Calculated properties

* Mo_i within the layer of freestanding monolayer MoS2 (2H phase) under a biaxial tensile strain of 2%: dielectric-dependent range-separated hybrid r2SCAN (remark: a charge is only barely stable) q at EF = E_VBM + Eg/2 0.00 e, stable charge state, max. 1 e, lower limit of the stable charge-state range -1 e
* Se_i within the layer of freestanding monolayer WSe2 (2H phase) under a biaxial tensile strain of 2%: r2SCAN+rVV10 q at EF = E_VBM + Eg/2 0.00 e
* N_S–V_S complex with both defects in the same S plane of free-standing monolayer 2H-WS2: dielectric-dependent range-separated hybrid r2SCAN q at EF = E_VBM + Eg/2 -1 e, stable charge state, max. 1 e, lower limit of the stable charge-state range -1 e